DFT results

## Ru2 Sr1 Te5 [P-1, No. 2]
DFT-r2SCAN results
energy of formation: -0.6 eV per atom

## O6 V5 [R-3, No. 148]
r²SCAN+U results
density: 5.16 g/cm³
energy above competing phases: 24 meV/atom